formula  system  method  remark  highest harmonic wavenumber of the defect's atoms, with the host held [cm-1]  Bader charge of that F [e]
low-density amorphous InGaZnO4 (5.24 g/cm³) with one O atom replaced by F  charge -1, as a fluoride ion, with two electrons trapped near it, with F bonded to Ga at 1.88 Å, Zn at 2.04 Å  r2SCAN  a learned potential made the glass; in a larger cell the conduction band may take its electrons  426  -0.79